VNi2Ga (Fm-3m), (110) surface, 6.1 Å film; DFT (PBEsol); density of states within about 0.2 eV of the Fermi level: 1.223 states/eV per atom
SrNi2In2 (C2/m), (001) surface, 9.6 Å film; r²SCAN+rVV10 (remark: doubtful); density of states within about 0.2 eV of the Fermi level: 0.736 states/eV per atom
Mg5IrPd4(101) surface (No. 123), 9.3 Å film; DFT-LDA; density of states within about 0.2 eV of the Fermi level: 0.406 states/eV per atom
Ba3Ag2Sn2, (001)-cut slab, about 8 Å thick (on the ordered crystal's own axes), with In for the outermost Sn; rMS-RPBEl; density of states within about 0.2 eV of the Fermi level: 1.177 states/eV per atom
Pd8AgZn2(100) surface (No. 12), 6.5 Å film; HSE06 hybrid DFT (remark: doubtful: the average over energy may be far from the value at the Fermi level itself, and can even change the other way); density of states within about 0.2 eV of the Fermi level: 0.425 states/eV per atom
CaScSe2 (No. 129); vdW-DF3-opt2; density of states within about 0.2 eV of the Fermi level: 0.373 states/eV per atom
CrGe2 (Pnma), (001) surface, 4.1 Å film; HSE12; density of states within about 0.2 eV of the Fermi level: 0.398 states/eV per atom; spin polarisation near the Fermi level: 3.31 %; largest spin moment on one atom: 3.681 μB
Sr2Ca4La(11-20) surface (No. 156), 9.7 Å film; HISS; density of states within about 0.2 eV of the Fermi level: 1.100 states/eV per atom
CoCr2Te4 (No. 12); DFT (PBEsol); density of states within about 0.2 eV of the Fermi level: 0.446 states/eV per atom; spin polarisation near the Fermi level: 24.95 %; largest spin moment on one atom: 3.010 μB
V2RhC (P63/mmc), (11-20) surface, 5.7 Å film; DFT (PBEsol); density of states within about 0.2 eV of the Fermi level: 1.038 states/eV per atom
YTaN2(10-10) surface (No. 166), 5.6 Å film; HSE06 hybrid DFT; density of states within about 0.2 eV of the Fermi level: 0.279 states/eV per atom
Hf2TaNbGe2(001) surface (No. 71), 14.7 Å film; DFT (PBEsol); density of states within about 0.2 eV of the Fermi level: 0.584 states/eV per atom
BaSr2Ca3 (No. 123); HSE06 hybrid DFT; density of states within about 0.2 eV of the Fermi level: 1.195 states/eV per atom
Ca2Mg2Cu(11-20) surface (No. 166), 10.4 Å film; DFT (PBEsol); density of states within about 0.2 eV of the Fermi level: 0.803 states/eV per atom
Ni2CuAl2(11-20) surface (No. 160), 9.3 Å film; HSE03; density of states within about 0.2 eV of the Fermi level: 0.382 states/eV per atom
ScCo2BSi (No. 107); rev-vdW-DF2; density of states within about 0.2 eV of the Fermi level: 0.398 states/eV per atom